Calculated properties

r2SCAN meta-GGA gives Hf3NiAl3Si2 (P-62m, no. 189) an optical dielectric constant (real part, 633 nm) of 6.4 and an ε2 at 633 nm of 24.

r2SCAN meta-GGA predicts that Mg2ZrCu (P4mm) has a minimum magnesium–copper bond distance d_min of 2.72 Å, a minimum zirconium–copper bond distance d_min of 2.80 Å and a minimum Mg–Mg interatomic distance of 3.11 Å.

HSE06 hybrid DFT predicts that Cu2MgSiSe2S2 (C2, no. 5) has a calculated minimum vertical gap between the valence and conduction bands of 2.49 eV and a calculated band gap in the presence of spin-orbit coupling of 2.48 eV.

HSE06 hybrid DFT gives Na2NpCl5 (Cmcm) a calculated Eg of 3.77 eV.

r2SCAN+rVV10 predicts that Rb2KAg3Bi2 (R-3m) has a calculated minimum vertical gap between the valence and conduction bands of 1.50 eV and a calculated band gap in the presence of spin-orbit coupling of 1.06 eV.

r2SCAN meta-GGA predicts that Au2Sn (I4/mmm, no. 139) has a minimum gold–tin bond distance d_min of 2.77 Å.

r2SCAN meta-GGA predicts that Ca3Ag6Ga5 (Pmmn, no. 59) has a minimum silver–gallium bond distance d_min of 2.61 Å, a minimum Ga–Ga interatomic distance of 2.63 Å, a minimum Ag–Ag interatomic distance of 2.79 Å and a minimum calcium–silver bond distance d_min of 3.09 Å.

r2SCAN+rVV10 predicts that La6BiAs3P2 (C2/m) has an optical dielectric constant (real part, 633 nm) of 7.9 and an ε2 at 633 nm of 8.2.

r2SCAN meta-GGA predicts that Mg2Ag6Zn3 (C2/m, no. 12) has a mean atoms-in-molecules (AIM) charge on Mg of 1.57 e, a mean atoms-in-molecules (AIM) charge on Ag of -0.54 e and a mean atoms-in-molecules (AIM) charge on Zn of 0.05 e.

r2SCAN+rVV10 predicts that BaSc2Sb2O (P4/mmm, no. 123) has a plasma frequency of 1.92 eV, a square root of the mean-square Fermi velocity of 4.87 ×10⁵ m/s, a bulk resistivity × electron mean free path of 68.4 ×10⁻¹⁶ Ω m², a minimum plasma frequency of 1.47 eV, a plasma frequency along the direction where it is highest of 2.59 eV and a ρ0λ along the best axis of 46.5 ×10⁻¹⁶ Ω m².

r2SCAN meta-GGA gives Y2CoIr3 (R-3m, no. 166) a mean Y Bader volume of 13.9 Å3, a mean Co Bader volume of 12.8 Å3 and a mean Ir Bader volume of 21.0 Å3.

r2SCAN meta-GGA predicts that Sc6Ru5In (Immm, no. 71) has a Sc 3d electron count per atom (filled states) of 1.8, a centre of gravity of the occupied Sc 3d states with respect to the Fermi energy of -1.86 eV, a Ru 4d electron count per atom (filled states) of 7.6, a centre of gravity of the occupied Ru 4d states with respect to the Fermi energy of -1.79 eV, an In 5s electron count per atom (filled states) of 1.2 and a centre of gravity of the occupied In 5s states with respect to the Fermi energy of -6.32 eV.

r2SCAN meta-GGA predicts that Sc2Au2In (P4/mbm, no. 127) has a Sc 3d electron count per atom (filled states) of 1.9, a centre of gravity of the occupied Sc 3d states with respect to the Fermi energy of -2.33 eV, an Au 5d electron count per atom (filled states) of 9.5, a centre of gravity of the occupied Au 5d states with respect to the Fermi energy of -5.35 eV, an In 5s electron count per atom (filled states) of 1.3 and a centre of gravity of the occupied In 5s states with respect to the Fermi energy of -5.77 eV.

r2SCAN+U predicts that KCuGaF6 (Pnma) has a total magnetic moment per atom of 0.00 μB per atom.

r2SCAN meta-GGA predicts that LaPd2Ge3 (I4/mmm, no. 139) has a volume-specific absorption cross-section σ_abs/V of a small sphere in H₂O (400–700 nm) of 19 μm²/μm³ and a volume-specific absorption cross-section σ_abs/V of a small sphere in H₂O (700–1350 nm) of 6.0 μm²/μm³.

r2SCAN meta-GGA predicts that KPdRhF6 (Imma, no. 74) has a mean atoms-in-molecules (AIM) charge on K of 0.94 e, a mean atoms-in-molecules (AIM) charge on Pd of 1.32 e, a mean atoms-in-molecules (AIM) charge on Rh of 1.68 e and a mean atoms-in-molecules (AIM) charge on F of -0.66 e.

HSE06 hybrid DFT predicts that Y4PtSe3 (I4/mmm, no. 139) has a maximum absolute local magnetic moment on Y (atomic-sphere integration) of 0.15 μ_B.

r2SCAN+rVV10 gives KScP2S6 (Fdd2, no. 43) an average electron effective mass of 5.80 m_0.

r2SCAN+rVV10 shifted to the HSE06 gap predicts that KPb2LaBr8 (P2/m, no. 10) has a long-wavelength refractive index of 1.97, an optical dielectric constant of 3.86, a refractive index at a wavelength of 589 nm of 2.04, a birefringence Δn at long wavelengths of 0.055, a birefringence at a wavelength of 589 nm of 0.061 and an Abbe number of 18.

r2SCAN+rVV10 predicts that RbKPb2As2 (P3m1, no. 156) has an average electron effective mass of 0.27 m_0.

r2SCAN meta-GGA gives W2As3 (P2_1/m, no. 11) a product of resistivity and electron mean free path along the least favourable axis of 59.4 ×10⁻¹⁶ Ω m².

HSE06 hybrid DFT predicts that LaCr(AsO4)2 (P-3m1, no. 164) has a maximum absolute local magnetic moment on Cr (atomic-sphere integration) of 2.44 μ_B.

HSE06 hybrid DFT predicts that Mg30CrSnO32 (P4/mmm) has a calculated Eg of 2.72 eV.

r2SCAN meta-GGA predicts that ScZrPd (Cmcm) has a calculated Eg of 0.00 eV.